* As₂Ba₂Mn₂Te₃Zn₂ (I4̄m2, #119): HSE06 largest atomic moment 4.27 μB, magnetisation 0.00 T, lead of parallel spins over the best other order -298 meV per magnetic atom